1. Ge3 Si1(001) (#11), H-capped slab of thickness 13.0 Å: HSE06 ionization energy 4.7 eV
2. Si2GeSn (Ama2), (100) surface, 6.0 Å film, hydrogen-capped: GGA-PBEsol ionization energy 4.8 eV